{"formula": "amorphous Si3N4 with 4.3 NH2/nm² and 4.3 NH/nm²", "case": "band of the antisymmetric N-H stretch of weakly hydrogen-bonded NH2 bonded to Si (one mode per cell) at the reacting site after the step N-H* + HfCl4 → N-HfCl3* + HCl, simulation cell of 1.2 nm²", "xc": "r2SCAN+rVV10", "remark": "one small patch, and a learned potential made the glass; the product may have lower forms", "average length of the stretching bonds [Å]": 1.011, "bond-parallel Cartesian force constant k_∥ between the two bonded atoms [eV/Å²]": 41.6}
{"formula": "amorphous SiO2 with 4.1 OH/nm²", "case": "band of the O-H stretch of OH bonded to Si (2 modes per cell) at the reacting site after the step O-H* + O-Ru(C5H5)* → (O)2Ru* + CpH (earlier: RuCp2 binds at O-H and loses Cp as CpH), simulation cell of 1.5 nm²", "xc": "rev-vdW-DF2", "remark": "one small patch, and a learned potential made the glass; the product may have lower forms", "average length of the stretching bonds [Å]": 0.971}